AsFeNiO5 in C2/c was studied in r2SCAN+U, where its E_hull (compound itself excluded from the hull) equals 26 meV/atom.
Within r2SCAN meta-GGA, H3Li7O2 in I4/mmm is found to have a net spin moment of 0.00 μ_B/atom.
wurtz-stannite AgCd2GaS4 was studied in HSE06 hybrid DFT, where its formation energy per atom equals -0.71 eV atom⁻¹.
Within DFT (PBE), AsO4Tb in I4_1/amd is found to have a G of 53.3 GPa and a Young's modulus of 140 GPa.
Within r2SCAN+rVV10, GdO4Sb in I4_1/a is found to have a ρ of 7.38 g cm⁻³, an E_hull (compound itself excluded from the hull) of 53 meV/atom and a cohesive energy (E_coh) of 5.67 eV atom⁻¹.
Within HSE06 hybrid DFT, AuLiLu2O4 in R3m is found to have a calculated minimum direct band gap of 3.69 eV and a ρ of 9.05 g cm⁻³.
Within DFT (PBE), Cs2N4WZr in I-4 is found to have a net spin moment of 0.00 μ_B/atom.
Experiment gives Sb2O4 (phase not stated) a formation enthalpy of -907.5 kJ/mol (298 K). β-O2Sb was studied in r2SCANh, where its formation energy per atom equals -1.49 eV atom⁻¹.
NiScSi2 in Pnma was studied in r2SCAN meta-GGA, where its atomic volume equals 14.3 Å^3/atom.
Within r2SCAN+rVV10, NiTa2Te3 in C2/m is found to have a ρ of 9.52 g cm⁻³, an E_hull (compound itself excluded from the hull) of 25 meV/atom, a cohesive energy (E_coh) of 5.23 eV atom⁻¹ and a total DOS at the Fermi energy of 0.51 per eV per atom.
LiAlC in Pnma (compare: mixture) was studied in LDA against the same mixture, where its LDA energy relative to the mixture of competing phases equals -66 meV/atom.
Within r2SCAN meta-GGA, Ca2NaRu2Si2 in I4/mmm is found to have a net spin moment of 0.00 μ_B/atom.
Within r2SCAN+U, CrF6LiV in P-31c is found to have a ρ of 3.81 g cm⁻³ and an E_hull (compound itself excluded from the hull) of -26 meV/atom.
Within DFT (PBE), La4Pt3 in I-43d is found to have an atomic volume of 27.6 Å^3/atom.
BaCsO6ReSr in Pc was studied in r2SCAN meta-GGA, where its formation energy per atom equals -2.46 eV atom⁻¹.
Within r2SCAN+rVV10, CuO5Si2 in Imm2 is found to have a net spin moment of 0.00 μ_B/atom.
CoMnS2 in R3m was studied in r2SCAN meta-GGA, where its ρ equals 3.79 g cm⁻³ and its cohesive energy (E_coh) equals 4.26 eV atom⁻¹.
PtTe2 in P-3m1 was studied in vdW-DF-cx, where its net spin moment equals 0.00 μ_B/atom.
Be9Cu8Zr2 in R-3m was studied in DFT (PBE), where its atomic volume equals 11.1 Å^3/atom.
Hf3NbOs4 in I4/mmm was studied in r2SCAN meta-GGA, where its atomic volume equals 16.8 Å^3/atom.
B3BeNb2Ta2 in Pmm2 was studied in r2SCAN meta-GGA, where its atomic volume equals 11.7 Å^3/atom.
LaOs4P4Y in P4/mmm was studied in r2SCAN meta-GGA, where its atomic volume equals 16.9 Å^3/atom.
Within HSE06 hybrid DFT, Ga4IrRe in F222 is found to have a calculated E_gap of 1.44 eV.
In the lab, Co7La2 (P63/mmc) shows a saturation moment per atom of 0.733 μB. Within DFT (PBE), Gd2Co7-type Co7La2 is found to have a site magnetic moment (max.) of 1.56 Bohr magnetons, a saturation magnetisation μ_0M_s of 0.71 T, an absolute DOS spin polarization at EF of 76 % and an energy by which FM order is favored over the best competing order of 44 meV per magnetic atom.